DFT results

With HSE06, we obtain for SrO (space group P63/mmc) (+2% biaxial strain in the (11-20) plane, other dimensions held) a mean nearest-neighbor separation of 2.597 angstrom, a minimum first-shell coordination distance d<sub>min</sub> of Sr of 2.597 angstrom and a largest Sr–ligand distance in the first coordination shell of 2.627 angstrom.
Calculations on AgCuF6 (space group P312) (+2.4% shear strain between [1-100] and [0001]) with r2SCAN yield a mean nearest-neighbor separation of 1.901 angstrom, a minimum first-shell coordination distance d<sub>min</sub> of Cu of 1.878 angstrom and a largest Cu–ligand distance in the first coordination shell of 1.888 angstrom.
With HSE06, we obtain for Ge3Si3N8 (space group R3) (+3% uniaxial strain along [0001], other dimensions held) a mean nearest-neighbor separation of 1.771 angstrom, a minimum first-shell coordination distance d<sub>min</sub> of N of 1.745 angstrom and a largest N–ligand distance in the first coordination shell of 1.877 angstrom.
With r2SCAN, we obtain for orthorhombic AuBa (space group Pnma) (ε = +1.5% along [010], all other strain components zero) a mean nearest-neighbor separation of 3.292 angstrom, a minimum first-shell coordination distance d<sub>min</sub> of Ba of 3.421 angstrom and a largest Ba–ligand distance in the first coordination shell of 3.456 angstrom.
Calculations on tetragonal HgPbSe<sub>2</sub> (space group P4/mmm) (lattice parameters set to PbHgTe<sub>2</sub> values) with r2SCAN yield a mean nearest-neighbor separation of 2.945 angstrom and a mean distance between the selenium site and the 10 closest atoms of 3.518 angstrom.
Calculations on monoclinic Al<sub>2</sub>CoGe<sub>2</sub> (space group C2/m) (lattice parameters set to CoAl<sub>2</sub>Si<sub>2</sub> values) with r2SCAN yield a mean nearest-neighbor separation of 2.339 angstrom and a mean radius of the first coordination shell around the germanium site of 2.635 angstrom.
Calculations on zinc-blende mercuric selenide (+1.5% [001]/[110] shear strain) with r2SCAN yield a mean nearest-neighbor separation of 2.681 angstrom, a minimum first-shell coordination distance d<sub>min</sub> of Se of 2.681 angstrom and a largest Se–ligand distance in the first coordination shell of 2.682 angstrom.
Calculations on FeV2TeS5 (space group Cm) (on the lattice of FeNb2TeS5) with r2SCAN+rVV10 (remark: doubtful) yield a mean nearest-neighbor separation of 2.344 angstrom and a mean distance between the vanadium site and the 7 closest atoms of 2.484 angstrom.
With r2SCAN, we obtain for tetragonal Al<sub>2</sub>AuSrGe (space group I4mm) (lattice parameters set to SrAuIn<sub>2</sub>Ge values) a mean nearest-neighbor separation of 2.829 angstrom and a mean distance between the aluminum site and the 8 closest atoms of 2.972 angstrom.
With PBEsol, we obtain for trigonal BaSb<sub>2</sub>O<sub>6</sub> (barium metaantimonate) (space group P-31m) (lattice parameters set to PbSb<sub>2</sub>O<sub>6</sub> values) a mean nearest-neighbor separation of 2.063 angstrom and a mean distance between the barium site and the 6 closest atoms of 2.595 angstrom.
Calculations on trigonal RhCaO<sub>6</sub>Br (space group P312) ((0001)-plane biaxial strain: -2.4%) with HSE06 (remark: doubtful: two programs disagree under PBEsol) yield a mean nearest-neighbor separation of 1.870 angstrom.
With r2SCAN, we obtain for trigonal Sn<sub>6</sub>Ge<sub>5</sub>Si<sub>5</sub> (space group P3m1) (+2% equibiaxial strain in (0001), other strain components zero) a mean nearest-neighbor separation of 2.559 angstrom, a minimum first-shell coordination distance d<sub>min</sub> of Si of 2.388 angstrom and a largest Si–ligand distance in the first coordination shell of 2.640 angstrom.
Calculations on BaFeSeO6 (space group C2) (90° magnetic spiral) with PBEsol yield a mean nearest-neighbor separation of 1.925 angstrom.
Calculations on Ca2AlNbO6 (space group Fm-3m) (on the lattice of Sr2AlNbO6) with HSE06 yield a mean nearest-neighbor separation of 2.086 angstrom and a mean distance between the calcium site and the 12 closest atoms of 2.748 angstrom.
With HSE06, we obtain for trigonal Zn<sub>2</sub>Mg<sub>4</sub>Ba<sub>3</sub>Sb<sub>6</sub> (space group P31m) (ε = -2.4% along [11-20], all other strain components zero) a mean nearest-neighbor separation of 2.926 angstrom, a minimum first-shell coordination distance d<sub>min</sub> of Sb of 2.764 angstrom and a largest Sb–ligand distance in the first coordination shell of 2.897 angstrom.
With r2SCAN, we obtain for rhombohedral MoAl<sub>3</sub>C<sub>4</sub> (space group R-3m) (lattice parameters set to Ti<sub>3</sub>MoC<sub>4</sub> values) a mean nearest-neighbor separation of 2.126 angstrom and a mean distance between the aluminum site and the 6 closest atoms of 2.169 angstrom.
Calculations on VNi3Se4 (space group P-42m) (+2% biaxial strain in the (001) plane, other dimensions held) with r2SCAN yield a mean nearest-neighbor separation of 2.354 angstrom, a minimum first-shell coordination distance d<sub>min</sub> of Se of 2.352 angstrom and a largest Se–ligand distance in the first coordination shell of 2.363 angstrom.
Calculations on NaBeSb (space group P4/nmm) (on the lattice of NaBeAs) with HSE06 yield a mean nearest-neighbor separation of 2.590 angstrom and a mean distance between the antimony site and the 4 closest atoms of 2.430 angstrom.
Calculations on T′-La2CuO4 (space group I4/mmm) (+1.6% biaxial strain in the (100) plane, other dimensions held) with r2SCAN yield a mean nearest-neighbor separation of 2.223 angstrom, a minimum first-shell coordination distance d<sub>min</sub> of O of 1.996 angstrom and a largest O–ligand distance in the first coordination shell of 2.394 angstrom.
Calculations on tetragonal CuMnAl<sub>4</sub> (space group P4/mmm) (lattice parameters set to Ti<sub>4</sub>MnCu values) with PBEsol yield a mean nearest-neighbor separation of 2.564 angstrom and a mean radius of the first coordination shell around the aluminum site of 2.834 angstrom.
Calculations on HfTi2Te6 (space group P-31m) (+2.4% biaxial strain in the (0001) plane, other dimensions held) with r2SCAN+D3(BJ) yield a mean nearest-neighbor separation of 2.810 angstrom, a minimum first-shell coordination distance d<sub>min</sub> of Hf of 2.869 angstrom and a largest Hf–ligand distance in the first coordination shell of 2.869 angstrom.
Calculations on orthorhombic FeNa<sub>2</sub>Br<sub>4</sub> (space group Cmmm) (++− spin pattern) with PBEsol yield a mean nearest-neighbor separation of 2.699 angstrom.
With r2SCAN, we obtain for tetragonal MnHf<sub>4</sub> (space group I4/m) (lattice parameters set to Ta<sub>4</sub>Mn values) a mean nearest-neighbor separation of 2.609 angstrom and a mean distance between the hafnium site and the 14 closest atoms of 2.989 angstrom.
With PBEsol, we obtain for tetragonal Sn<sub>2</sub>Mn<sub>2</sub>Tm (space group I4/mmm) (lattice parameters set to TmMn<sub>2</sub>Ge<sub>2</sub> values) a mean nearest-neighbor separation of 2.524 angstrom and a mean distance between the tin site and the 5 closest atoms of 2.424 angstrom.
Calculations on PdPbI6 (space group R-3m) (+1.5% biaxial strain in the (0001) plane, other dimensions held) with r2SCAN yield a mean nearest-neighbor separation of 2.802 angstrom, a minimum first-shell coordination distance d<sub>min</sub> of I of 2.740 angstrom and a largest I–ligand distance in the first coordination shell of 2.740 angstrom.
With r2SCAN, we obtain for tetragonal Sn<sub>2</sub>CuPd<sub>9</sub> (space group P4/mmm) (ε = +2% along [110], all other strain components zero) a mean nearest-neighbor separation of 2.774 angstrom, a minimum first-shell coordination distance d<sub>min</sub> of Sn of 2.805 angstrom and a largest Sn–ligand distance in the first coordination shell of 2.878 angstrom.
Calculations on TiCoCuNi (space group F-43m) (on the lattice of TiCoCuAl) with r2SCAN (remark: doubtful) yield a mean nearest-neighbor separation of 2.546 angstrom and a mean distance between the nickel site and the 8 closest atoms of 2.546 angstrom.
Calculations on monoclinic RhMn<sub>2</sub>Se<sub>4</sub> (space group C2/m) (++− spin pattern) with PBEsol yield a mean nearest-neighbor separation of 2.457 angstrom.
Calculations on monoclinic Ta<sub>2</sub>PdSe<sub>6</sub> (space group C2/m) (lattice parameters set to PdV<sub>2</sub>Se<sub>6</sub> values) with r2SCAN+D3(BJ) yield a mean nearest-neighbor separation of 2.524 angstrom and a mean distance between the tantalum site and the 6 closest atoms of 2.566 angstrom.
Calculations on monoclinic PNO<sub>2</sub>F<sub>6</sub> (space group C2/m) (+2% equibiaxial strain in (001), other strain components zero) with r2SCAN+D3(BJ) yield a mean nearest-neighbor separation of 1.473 angstrom, a minimum first-shell coordination distance d<sub>min</sub> of F of 1.611 angstrom and a largest F–ligand distance in the first coordination shell of 1.625 angstrom.
Calculations on orthorhombic Cu<sub>5</sub>W (space group Amm2) (-4.5% equibiaxial strain in (100), other strain components zero) with r2SCAN yield a mean nearest-neighbor separation of 2.404 angstrom, a minimum first-shell coordination distance d<sub>min</sub> of W of 2.406 angstrom and a largest W–ligand distance in the first coordination shell of 2.590 angstrom.
With PBEsol, we obtain for monoclinic HgAu<sub>2</sub>SiS<sub>3</sub>Se (space group Cm) (lattice parameters set to Ag<sub>2</sub>HgSiS<sub>3</sub>Se values) a mean nearest-neighbor separation of 2.273 angstrom.